DFT results

When HfTi2N in C2/m, #12 is calculated with DFT (r2SCAN), the incompressibility is 154 GPa.
We ran r2SCAN+rVV10 on YCu2ScTe4 in P2/m, #10 and found that its incompressibility is 50 GPa.
When MgZr2Cu in P4mm, #99 is calculated with DFT (r2SCAN), the incompressibility is 77 GPa.
When Hg8Cd3VTe12 in P1 is calculated with r2SCAN+rVV10, the incompressibility is 41 GPa.
We ran r2SCAN+rVV10 on Zr3O2 in R-3m, #166 and found that its incompressibility is 189 GPa.
When BaSnSb2 in I4/mcm, #140 is calculated with r2SCAN+rVV10, the incompressibility is 36 GPa.
When NaInSn2 in P212121 is calculated with r2SCAN+rVV10, the incompressibility is 37 GPa.
We ran DFT (r2SCAN) on Mn2OsGe5 in P-4n2 and found that its incompressibility is 98 GPa.